Calculated properties

| formula | case | functional | remark | ¹⁷O quadrupole coupling C_Q (eQV_zz/h) [MHz] |
|---|---|---|---|---|
| amorphous InGaZnO4 of low density (4.75 g/cm³) | O atom (bonded to 2 In and 1 Ga; 3.90 Å from the defect) (the higher in coupling of 2 such) at interstitial H (charge -1; as H on metal; nearest metals Ga at 1.5 Å, In at 3.0 Å, Ga at 3.2 Å, Ga at 3.4 Å and Ga at 3.5 Å) | HSE06 on r²SCAN geometries | such values missed their lab check; a learned potential made the glass; usually not the lowest form at this charge | 3.61 |